DFT results

With r2SCAN+rVV10, we obtain for CoAl(100) (Pm-3m)/PdS$_2$(001) (Pbca) (remark: this method failed a lab check: work of separation) a work of separation W$_{sep}$ of 3.12 J/m^2.

Calculations on In$_2$O$_3$(110) (Ia-3)/HfO$_2$(100) (P4$_2$/nmc) with r2SCAN+rVV10 yield a work of separation W$_{sep}$ of 2.88 J/m^2, a shortest distance across the interface of 2.08 Å and a potential step due to the interface dipole of -0.00923 eV.

With r2SCAN+rVV10, we obtain for R-3c MgCO3(10-14) on I-42d CuBSe2(110) a work of separation W$_{sep}$ of 0.483 J/m^2, a shortest distance across the interface of 1.44 Å and a potential step due to the interface dipole of -0.766 eV.

With r2SCAN+rVV10, we obtain for Al$_2$O$_3$(01-12) (R-3c)/CuGaSe$_2$(101) (I-42d) a work of separation W$_{sep}$ of 0.445 J/m^2, a shortest distance across the interface of 1.92 Å and a potential step due to the interface dipole of -0.529 eV.

With r2SCAN+rVV10, we obtain for LiTaO$_3$(11-20) (R3c)/Sr$_4$P$_2$O(101) (I4/mmm) a work of separation W$_{sep}$ of 1.34 J/m^2, a shortest distance across the interface of 2.36 Å and a potential step due to the interface dipole of 1.59 eV.

Calculations on LiF(100) (Fm-3m)/CdS(10-10) (P6$_3$mc) with r2SCAN+rVV10 yield a work of separation W$_{sep}$ of 0.255 J/m^2, a shortest distance across the interface of 2.43 Å and a potential step due to the interface dipole of -1.09 eV.

Calculations on LiF(100) (Fm-3m)/ZnAl$_2$Se$_4$(001) (I-4), lattice match 2 with r2SCAN+rVV10 yield a work of separation W$_{sep}$ of 0.265 J/m^2, a shortest distance across the interface of 1.76 Å and a potential step due to the interface dipole of -3.10 eV.

Calculations on CaF$_2$(111) (Fm-3m)/Ca$_3$AsN(110) (Pnma), lattice match 3 with r2SCAN+rVV10 yield a work of separation W$_{sep}$ of 0.507 J/m^2, a shortest distance across the interface of 2.28 Å and a potential step due to the interface dipole of -0.458 eV.

With r2SCAN+rVV10, we obtain for AlInN$_2$(010) (Pmc2$_1$) [wurtzite (10-10)]/SrSe(100) (Fm-3m) a work of separation W$_{sep}$ of 0.828 J/m^2, a shortest distance across the interface of 2.60 Å and a potential step due to the interface dipole of 1.23 eV.

Calculations on P63mc ZnO(0001)A on P63/mmc WSe2(0001) with r2SCAN+rVV10 yield a work of separation W$_{sep}$ of 0.545 J/m^2, a shortest distance across the interface of 2.76 Å and a potential step due to the interface dipole of 0.547 eV.

With r2SCAN+rVV10, we obtain for Ti$_2$AlN(0001) (P6$_3$/mmc)/AlN(10-10) (P6$_3$mc) (remark: this method failed a lab check: work of separation) a work of separation W$_{sep}$ of 3.66 J/m^2.

With r2SCAN+rVV10, we obtain for HfO$_2$(100) (Pca2$_1$)/Zr$_3$GeO$_8$(001) (I-42m) a work of separation W$_{sep}$ of 3.40 J/m^2, a shortest distance across the interface of 2.13 Å and a potential step due to the interface dipole of 0.184 eV.

With r2SCAN+rVV10, we obtain for P63mc AlN(10-10) on P41212 TeO2(100), fit 2 a work of separation W$_{sep}$ of 2.02 J/m^2, a shortest distance across the interface of 1.78 Å and a potential step due to the interface dipole of 0.379 eV.

With r2SCAN+rVV10, we obtain for PbI$_2$(0001) (P6$_3$mc) [4H polytype]/K$_2$PdCl$_4$(111) (P4/mmm) a work of separation W$_{sep}$ of 0.139 J/m^2, a shortest distance across the interface of 3.42 Å and a potential step due to the interface dipole of -0.136 eV.

With r2SCAN+rVV10, we obtain for Ca(110) (Fm-3m)/Mo(110) (Im-3m), lattice match 2 a work of separation W$_{sep}$ of 1.93 J/m^2, a shortest distance across the interface of 2.69 Å and a contact potential difference Φ(Ca) − Φ(Mo) of -1.73 eV.

Calculations on bilayer Ta2AgF12 with r2SCAN+rVV10 yield an ideal work of separation of 0.264 J/m^2, a shear stiffness K$_s$ of 20.9 GPa/nm and a vdW gap between facing atomic planes of 0.784 Å.